Computed values

* KNaGe2H6 (No. 6): PBEsol (remark: doubtful: the cell and its end members may not have kept one structure) mixing energy relative to KGeH3 and NaGeH3 in the P21/m structure 10.52 meV/atom